Computed values

optB88-vdW predicts that Hg2SCN (C2/m) has an E_f of 0.23 eV atom⁻¹.
DFT-r2SCAN gives Rb2CuInH4 (Amm2) a magnetic moment of 0.00 μ_B/atom.